Simulation summary

crystal  space group  case  method  result
rhombohedral BiSb3Te6  R3m, no. 160  -  PET-MAD-S 1.6+D3(BJ) (machine-learned potential)  volume 33.4 Å^3/atom
orthorhombic MgCd2ZnO4  Amm2, no. 38  (001) biaxial strain, ε = -1.2%  MACE-MPA-0 (machine-learned potential)  volume 14.4 Å^3/atom
naquite (iron monosilicide)  -  (111) biaxial strain, ε = +2%  GGA-PBEsol  elastic strain energy 12.79 meV/atom; avg. in-plane stress (+ = tension) 9.335 GPa
ZrTa3Si4  Pm  -  GGA-PBEsol  min. Zr–1NN distance 2.618 angstrom; first-shell Zr bond distance (max.) 2.794 angstrom